First-principles data

1T-Nb2CS2 (space group P-3m1), r2SCAN structure by LAK + Boltzmann transport with a constant relaxation time (remark: the same calculation in r2SCAN missed its lab check on Hall coefficients for a constant mean free path; without dispersion, so weakly bound layers or chains may lie too far apart; so anisotropic that a polycrystal's value can lie far from the mean; numerically unsure, as it hardly conducts in one direction) => ordinary weak-field Hall coefficient at 295 K (negative if electron-like) (field along a) 0.026 ×10⁻¹⁰ m³/C, ordinary weak-field Hall coefficient at 295 K (negative if electron-like) (field along c) -2.10 ×10⁻¹⁰ m³/C, ordinary weak-field Hall coefficient at 295 K (negative if electron-like) (averaged over directions) -0.682 ×10⁻¹⁰ m³/C
B2 NiAl (space group Pm-3m), r2SCAN structure by PBEsol + Boltzmann transport with a constant mean free path (remark: the same calculation in r2SCAN missed its lab check) => ordinary weak-field Hall coefficient at 295 K (negative if electron-like) 0.580 ×10⁻¹⁰ m³/C
2H-calcium digermanide, structure optimized with r2SCAN by r2SCAN + Boltzmann transport with a constant mean free path (remark: this method missed its lab check; the mean Hall coefficient's sign depends on the scattering that is assumed) => ordinary weak-field Hall coefficient at 295 K (negative if electron-like) (field along a) -82.4 ×10⁻¹⁰ m³/C, ordinary weak-field Hall coefficient at 295 K (negative if electron-like) (field along c) -50.3 ×10⁻¹⁰ m³/C, ordinary weak-field Hall coefficient at 295 K (negative if electron-like) (averaged over directions) -71.7 ×10⁻¹⁰ m³/C
HfMoSi (space group Pnma), r2SCAN structure, axes b < a < c by HSE06 + Boltzmann transport with a constant relaxation time (remark: the same calculation in r2SCAN missed its lab check on Hall coefficients for a constant mean free path; a component's sign depends on the scattering that is assumed) => ordinary weak-field Hall coefficient at 295 K (negative if electron-like) (field along a) -1.19 ×10⁻¹⁰ m³/C, ordinary weak-field Hall coefficient at 295 K (negative if electron-like) (field along b) -8.26 ×10⁻¹⁰ m³/C, ordinary weak-field Hall coefficient at 295 K (negative if electron-like) (field along c) 5.83 ×10⁻¹⁰ m³/C, ordinary weak-field Hall coefficient at 295 K (negative if electron-like) (averaged over directions) -1.21 ×10⁻¹⁰ m³/C
1T-TiSe2 (space group P-3m1), r2SCAN structure by r2SCAN + Boltzmann transport with a constant relaxation time (remark: this method missed its lab check on Hall coefficients for a constant mean free path; without dispersion, so weakly bound layers or chains may lie too far apart; it has a gap, or nearly one, in some functional, so may be no metal; the lattice has imaginary phonons at 295 K in one or more functionals; the mean Hall coefficient's sign depends on the scattering that is assumed; so anisotropic that a polycrystal's value can lie far from the mean) => ordinary weak-field Hall coefficient at 295 K (negative if electron-like) (field along a) -41.0 ×10⁻¹⁰ m³/C, ordinary weak-field Hall coefficient at 295 K (negative if electron-like) (field along c) 143 ×10⁻¹⁰ m³/C, ordinary weak-field Hall coefficient at 295 K (negative if electron-like) (averaged over directions) 20.1 ×10⁻¹⁰ m³/C
HSi₃Y₅ (space group P6₃/mcm), structure optimized with r2SCAN by r2SCAN with spin–orbit coupling + Boltzmann transport with a constant mean free path (remark: the same calculation in r2SCAN missed its lab check; a lower, magnetic state may exist; the mean Hall coefficient's sign depends on the scattering that is assumed; so anisotropic that a polycrystal's value can lie far from the mean) => ordinary weak-field Hall coefficient at 295 K (negative if electron-like) (field along a) -9.47 ×10⁻¹⁰ m³/C, ordinary weak-field Hall coefficient at 295 K (negative if electron-like) (field along c) 28.2 ×10⁻¹⁰ m³/C, ordinary weak-field Hall coefficient at 295 K (negative if electron-like) (averaged over directions) 3.10 ×10⁻¹⁰ m³/C
AuGeLi₂ (space group F4̄3m), structure optimized with r2SCAN by LAK + Boltzmann transport with a constant mean free path (remark: the same calculation in r2SCAN missed its lab check) => ordinary weak-field Hall coefficient at 295 K (negative if electron-like) 2.02 ×10⁻¹⁰ m³/C
CaPtSn (space group Pnma), r2SCAN structure, axes b < a < c by PBEsol + Boltzmann transport with a constant mean free path (remark: the same calculation in r2SCAN missed its lab check; the mean Hall coefficient's sign depends on the scattering that is assumed) => ordinary weak-field Hall coefficient at 295 K (negative if electron-like) (field along a) 1.96 ×10⁻¹⁰ m³/C, ordinary weak-field Hall coefficient at 295 K (negative if electron-like) (field along b) -2.53 ×10⁻¹⁰ m³/C, ordinary weak-field Hall coefficient at 295 K (negative if electron-like) (field along c) -3.81 ×10⁻¹⁰ m³/C, ordinary weak-field Hall coefficient at 295 K (negative if electron-like) (averaged over directions) -1.46 ×10⁻¹⁰ m³/C